Formula & Case & Functional & Remark & Result \\
\hline
interstitial carbon near the 4H-SiC(1$\bar{1}$00)/SiO$_{2}$ interface & 4H-SiC side of interface 1, 2.4 Å deep, C_1Si_2 in the +2 state, C_1Si_3 in the -2 state & HSE06 hybrid DFT & one site in one model; its depth differs with its charge & spin-only total magnetic moment of the supercell, charge state +2 0.00 Bohr magnetons; minimum bond length at the C atom (C–C bond), charge state +2 1.255 Å; IAO atomic charge of C for the defect in charge state +2 -0.30 e \\
O vacancy near the interface of HfO2/SiO2 on Si(001) (model 2) & within amorphous SiO$_{2}$, 0.6 Å from interface 3 (second SiO$_{2}$/HfO$_{2}$ boundary), site bound to 1 Hf + 1 Si & HSE06 hybrid DFT & one site in one model & spin-only total magnetic moment of the supercell, charge state +2 0.00 Bohr magnetons; smallest Si-Hf spacing across the vacancy for defect charge +2 4.26 Å \\
interfacial N dangling bond backed by three Ga, with F added, in SiO$_{2}$ on the polar faces of GaN & interface 2 (SiO$_{2}$ on N-polar GaN(000$\bar{1}$)), 1.1 Å into the GaN & HSE06 hybrid DFT & one site in one model & spin-only total magnetic moment of the supercell, charge state +1 1 Bohr magnetons; shortest interatomic distance from the F atom to a bonded neighbour, N, charge state +1 1.438 Å; IAO atomic charge of F for the defect in charge state +1 -0.20 e; max. Hirshfeld spin per atom (O, q = +1) 0.74 Bohr magnetons \\
interstitial O atom near the interface of Al$_{2}$SiO$_{5}$ with GaN(0001) & 0.0 Å into the amorphous Al2SiO5 from interface 2, the N face, (000-1), of GaN against Al2SiO5, bonded to 1 Al + 3 Ga at charge +2, bonded to 1 Ga + 2 Si at charge -2 & HSE06 hybrid DFT & one site in one model & spin-only total magnetic moment of the supercell, charge state -1 1 Bohr magnetons; shortest interatomic distance from the O atom to a bonded neighbour, Si, charge state -1 1.587 Å; IAO atomic charge of O for the defect in charge state -1 -0.84 e; max. Hirshfeld spin per atom (N, q = -1) 0.64 Bohr magnetons \\
Zn on Al's site near the interface of amorphous Al2O3 on amorphous In3GaZn2O8 & 0.3 Å into the amorphous In3GaZn2O8 from interface 1, at a site bonded to 5 O & HSE06 hybrid DFT & one site in one model & spin-only total magnetic moment of the supercell, charge state 0 1 Bohr magnetons; shortest interatomic distance from the Zn atom to a bonded neighbour, O, charge state 0 1.975 Å; IAO atomic charge of Zn for the defect in charge state 0 1.54 e; max. Hirshfeld spin per atom (O, q = 0) 0.87 Bohr magnetons \\
V_In near the Al$_{2}$O$_{3}$/In$_{0.5}$Ga$_{0.5}$As(110) interface & 2.6 Å into In$_{0.5}$Ga$_{0.5}$As from interface 2, lower (110) face of In$_{0.5}$Ga$_{0.5}$As against Al$_{2}$O$_{3}$, site bonded to 4 As & HSE06 hybrid DFT & one site in one model; the defect moves or rebonds away from this site & spin-only total magnetic moment of the supercell, charge state +1 0.00 Bohr magnetons; shortest As-As distance across the vacancy in charge state +1 2.47 Å \\
H interstitial in the interfacial region of HfO$_{2}$ on In-terminated (001) InP & 4.5 Å into the InP from interface 2, the lower cation-terminated (001) face of InP against HfO2, bonded to 1 H at charge +1, bonded to 1 In at charge -1 & HSE06 hybrid DFT & one site in one model; the defect moves or rebonds away from this site; its depth differs with its charge & spin-only total magnetic moment of the supercell, charge state +1 0.00 Bohr magnetons; minimum bond length at the H atom (H–H bond), charge state +1 0.748 Å; IAO atomic charge of H for the defect in charge state +1 0.00 e \\
F on N's site with added H near the interface of Si3N4 on the polar faces of GaN & interface 1 (Si$_{3}$N$_{4}$ on Ga-polar GaN(0001)), 1.2 Å into the GaN & HSE06 hybrid DFT & one site in one model; its depth differs with its charge & spin-only total magnetic moment of the supercell, charge state +2 1 Bohr magnetons; max. Hirshfeld spin per atom (Ga, q = +2) 0.39 Bohr magnetons \\
a Si vacancy with added 2 H near the interface of SiO2 on Si0.75Ge0.25(001) strained to Si & 3.5 Å into the Si0.75Ge0.25 from interface 1 & HSE06 hybrid DFT & one site in one model & spin-only total magnetic moment of the supercell, charge state -2 0.00 Bohr magnetons \\
O vacancy with added NH near the interface of SiO2 on relaxed Si0.25Ge0.75(001) & 0.0 Å into the a-SiO$_{2}$ from interface 1 & HSE06 hybrid DFT & one site in one model; the passivant doesn't stay bonded at the defect; its rebonding leaves an atom further out short of a bond & spin-only total magnetic moment of the supercell, charge state -1 1 Bohr magnetons; max. Hirshfeld spin per atom (Si, q = -1) 0.52 Bohr magnetons \\
O interstitial near the amorphous HfO$_{2}$/amorphous Al$_{2}$O$_{3}$ interface & interface 1, depth 1.7 Å into a-Al$_{2}$O$_{3}$, CN(Al) = 2 and CN(Hf) = 1 for charge +2, CN(Al) = 3 for charge -2 & HSE06 hybrid DFT & one site in one model; the defect moves or rebonds away from this site; its depth differs with its charge & spin-only total magnetic moment of the supercell, charge state +1 1 Bohr magnetons; shortest interatomic distance from the O atom to a bonded neighbour, Al, charge state +1 1.809 Å; IAO atomic charge of O for the defect in charge state +1 -0.83 e; max. Hirshfeld spin per atom (O, q = +1) 0.47 Bohr magnetons \\
interstitial H near the interface of pseudomorphic Al0.5Ga0.5N on GaN(0001) & 2.4 Å into the Al0.5Ga0.5N from interface 1, the Ga face, (0001), of GaN against Al0.5Ga0.5N, bonded to 1 N at charge +1, bonded to 1 Al + 2 Ga at charge -1 & HSE06 hybrid DFT & one site in one model & spin-only total magnetic moment of the supercell, charge state -1 0.00 Bohr magnetons; shortest interatomic distance from the H atom to a bonded neighbour, Al, charge state -1 1.755 Å; IAO atomic charge of H for the defect in charge state -1 -0.27 e \\
O-deficient site (V_O) with added S close to the a-SiO$_{2}$/a-InGaZnO$_{4}$ interface & 0.8 Å into the a-InGaZnO$_{4}$ from interface 1 & HSE06 hybrid DFT & one site in one model; the passivant doesn't stay bonded at the defect; its depth differs with its charge & spin-only total magnetic moment of the supercell, charge state +6 0.00 Bohr magnetons; shortest interatomic distance from the S atom to a bonded neighbour, O, charge state +6 1.531 Å; IAO atomic charge of S for the defect in charge state +6 1.71 e \\
Zn replacing Hf near the interface of an amorphous HfO$_{2}$ layer on amorphous InGaZn$_{4}$O$_{7}$ & a-HfO$_{2}$ side, 1.1 Å from interface 2, site with 6 O nearest neighbors & HSE06 hybrid DFT & one site in one model & spin-only total magnetic moment of the supercell, charge state -1 1 Bohr magnetons; shortest interatomic distance from the Zn atom to a bonded neighbour, O, charge state -1 1.902 Å; IAO atomic charge of Zn for the defect in charge state -1 1.50 e; max. Hirshfeld spin per atom (O, q = -1) 0.65 Bohr magnetons \\
O_i in the interfacial region of SiO$_{2}$ on Si(111) & 2.8 Å into the Si from interface 1, bonded to 2 Si at charge 0 & HSE06 hybrid DFT & one site in one model & spin-only total magnetic moment of the supercell, charge state 0 0.00 Bohr magnetons; shortest interatomic distance from the O atom to a bonded neighbour, Si, charge state 0 1.619 Å; IAO atomic charge of O for the defect in charge state 0 -0.92 e \\
a Si vacancy with added 3 H near the interface of Si2N2O on Si(001) & 3.5 Å into the Si from interface 1 & HSE06 hybrid DFT & one site in one model; a broken-symmetry spin state & spin-only total magnetic moment of the supercell, charge state +1 0.00 Bohr magnetons; max. Hirshfeld spin per atom (Si, q = +1) -0.52 Bohr magnetons \\
an adatom of Re on free-standing monolayer 2H-WS2 & - & HSE06 hybrid DFT & the same atoms are lower as another defect; such sites, shapes and spins missed their lab check & total magnetic moment (spin only) in charge state +1 6 Bohr magnetons; nearest-neighbor Re–S distance in charge state +1 2.70 Å; Re atom height h relative to the outer atomic plane of the sheet at charge +1 1.97 Å; Bader charge of the Re atom in charge state +1 0.70 e; total magnetic moment (spin only) in charge state 0 3 Bohr magnetons; nearest-neighbor Re–S distance in charge state 0 2.23 Å \\
O vacancy near the interface of orthorhombic Hf$_{0.5}$Zr$_{0.5}$O$_{2}$(100) on amorphous Al$_{2}$O$_{3}$ & 2.1 Å into orthorhombic Hf$_{0.5}$Zr$_{0.5}$O$_{2}$ from interface 2, site bonded to 1 Hf + 2 Zr & HSE06 hybrid DFT & one site in one model & spin-only total magnetic moment of the supercell, charge state +2 0.00 Bohr magnetons; smallest Hf-Zr spacing across the vacancy for defect charge +2 3.81 Å \\
an As vacancy near the interface of pseudomorphic In0.5Ga0.5P on GaAs(001) & 2.1 Å into the GaAs from interface 1, at a site bonded to 4 Ga & HSE06 hybrid DFT & one site in one model & spin-only total magnetic moment of the supercell, charge state 0 1 Bohr magnetons; shortest Ga-Ga distance across the vacancy in charge state 0 2.89 Å; max. Hirshfeld spin per atom (Ga, q = 0) 0.36 Bohr magnetons \\
Ge dangling bond (backed by three Ge) with added NH$_{2}$ near the GeO$_{2}$/Ge(001) interface & depth in Ge = 0.8 Å, relative to interface 1 & HSE06 hybrid DFT & one site in one model & spin-only total magnetic moment of the supercell, charge state 0 0.00 Bohr magnetons \\
an O vacancy with added H near the interface of amorphous HfO2 on monolayer MoS2 & 1.1 Å into the amorphous HfO2 from interface 1 & HSE06+D3(BJ) & one site in one model; its depth differs with its charge & spin-only total magnetic moment of the supercell, charge state -2 1 Bohr magnetons; shortest interatomic distance from the H atom to a bonded neighbour, Mo, charge state -2 1.881 Å; IAO atomic charge of H for the defect in charge state -2 -0.17 e; max. Hirshfeld spin per atom (Mo, q = -2) 0.73 Bohr magnetons \\
N on O's site near the interface of amorphous HfO2 on amorphous InGa3Zn2O8 & 0.1 Å into the amorphous InGa3Zn2O8 from interface 1, at a site bonded to 2 Hf + 1 In & HSE06 hybrid DFT & one site in one model & spin-only total magnetic moment of the supercell, charge state +5 0.00 Bohr magnetons; shortest interatomic distance from the N atom to a bonded neighbour, O, charge state +5 1.207 Å; IAO atomic charge of N for the defect in charge state +5 0.34 e \\
•N≡Ga2Al dangling bond with an added H, near the interface of Si$_{3}$N$_{4}$ on polar-face Al$_{0.25}$Ga$_{0.75}$N & interface 2 (Si$_{3}$N$_{4}$ on N-polar Al$_{0.25}$Ga$_{0.75}$N(000$\bar{1}$)), 1.0 Å into the Al$_{0.25}$Ga$_{0.75}$N & HSE06 hybrid DFT & one site in one model & spin-only total magnetic moment of the supercell, charge state 0 0.00 Bohr magnetons \\
one C atom on free-standing monolayer 1H-WSe2 with one Se vacancy in the upper face & where it lands from below & r2SCAN+rVV10 & bonds of the sheet break open & net magnetic moment 0.00 Bohr magnetons \\
one Br atom on free-standing monolayer h-BN with a single B vacancy whose 3 rim atoms are replaced by O & activated complex for permeation & rev-vdW-DF2 on r2SCAN+rVV10 geometries & bonds of the sheet break open & net magnetic moment 1 Bohr magnetons \\
interstitial H near the interface of SiO2 on Ge(001) & 1.0 Å into the amorphous SiO2 from interface 2, bonded to 1 O at charge +1, bonded to 1 O at charge -1 & HSE06 hybrid DFT & one site in one model; the H stays a proton, with its electrons on the stack's own atoms & spin-only total magnetic moment of the supercell, charge state 0 1 Bohr magnetons; shortest interatomic distance from the H atom to a bonded neighbour, O, charge state 0 0.965 Å; IAO atomic charge of H for the defect in charge state 0 0.42 e; max. Hirshfeld spin per atom (Ge, q = 0) 0.48 Bohr magnetons \\
N on Si's site near the interface of pseudomorphic Si0.75Ge0.25 on Si(001) & in the Si$_{0.75}$Ge$_{0.25}$, 0.3 Å away from interface 1, site bonded to 1 germanium and 3 silicon atoms & HSE06 hybrid DFT & one site in one model & spin-only total magnetic moment of the supercell, charge state 0 1 Bohr magnetons; shortest interatomic distance from the N atom to a bonded neighbour, Si, charge state 0 1.832 Å; IAO atomic charge of N for the defect in charge state 0 -0.95 e; max. Hirshfeld spin per atom (Ge, q = 0) 0.46 Bohr magnetons \\
As vacancy near the interface of Al$_{2}$O$_{3}$ on As-terminated GaAs(001) & 3.6 Å into the GaAs from interface 1, the upper As-terminated (001) face of GaAs against Al2O3, at a site bonded to 4 Ga & HSE06 hybrid DFT & one site in one model & spin-only total magnetic moment of the supercell, charge state +2 1 Bohr magnetons; shortest Ga-Ga distance across the vacancy in charge state +2 4.01 Å; max. Hirshfeld spin per atom (Ga, q = +2) 0.37 Bohr magnetons \\
V_O defect in the vicinity of the interface between Al$_{2}$O$_{3}$ and the In-terminated (001) surface of InP & 4.6 Å into the amorphous Al2O3 from interface 1, the upper cation-terminated (001) face of InP against Al2O3, at a site bonded to 3 Al & HSE06 hybrid DFT & one site in one model & spin-only total magnetic moment of the supercell, charge state 0 0.00 Bohr magnetons; shortest Al-Al distance across the vacancy in charge state 0 3.03 Å \\
V_O with added N near the a-HfO$_{2}$/a-SiO$_{2}$ interface (model 2) & 0.3 Å into the a-HfO$_{2}$ from interface 1 & HSE06 hybrid DFT & one site in one model & spin-only total magnetic moment of the supercell, charge state +3 0.00 Bohr magnetons; shortest interatomic distance from the N atom to a bonded neighbour, O, charge state +3 1.416 Å; IAO atomic charge of N for the defect in charge state +3 -0.17 e \\
H interstitial near the amorphous ZrO$_{2}$/amorphous Al$_{2}$O$_{3}$ interface & host a-Al$_{2}$O$_{3}$, depth from interface 2: 0.3 Å, bonded neighbors: 1 O at q = +1, 2 Zr at q = -1 & HSE06 hybrid DFT & one site in one model; its depth differs with its charge & spin-only total magnetic moment of the supercell, charge state +1 0.00 Bohr magnetons; shortest interatomic distance from the H atom to a bonded neighbour, O, charge state +1 0.963 Å; IAO atomic charge of H for the defect in charge state +1 0.40 e \\
near-interface V_N–H defect in the Al$_{2}$O$_{3}$/GaN(0001) stack & interface 1 (Al$_{2}$O$_{3}$ on Ga-polar GaN(0001)), 1.5 Å into the GaN & HSE06 hybrid DFT & one site in one model; the passivant doesn't stay bonded at the defect; its depth differs with its charge & spin-only total magnetic moment of the supercell, charge state +4 0.00 Bohr magnetons; shortest interatomic distance from the H atom to a bonded neighbour, O, charge state +4 0.982 Å; IAO atomic charge of H for the defect in charge state +4 0.38 e \\